Formula & Symmetry & System & Functional & Remark & Energy relative to the R3 order with 100% unlike pairs [meV/atom] \\
\hline
Li$_2$TaNbO$_6$ & R3 & ordered R3 structure with 77% unlike-atom pairs & DFT-PBEsol & - & 53.92 \\
Sc2InGaO6 & R3 & R3 order with 62% unlike pairs & PBE0 & doubtful: it includes the strain energy of another functional's geometry & 5.345 \\